Calculations on MgGa2GeO6 in R3, #146 with DFT (PBEsol) yield a volume of 10 Å³ per atom.
With DFT (PBEsol), we obtain for In3Ga5P2As6 in R3m (at 1 GPa) a volume of 24 Å³ per atom.
With r2SCAN meta-GGA, we obtain for Ta4CuAg3Al4 in P2/m, #10 a volume of 16 Å³ per atom.
With SOGGA11, we obtain for NiSn4 in Fmmm, #69 a volume of 25 Å³ per atom.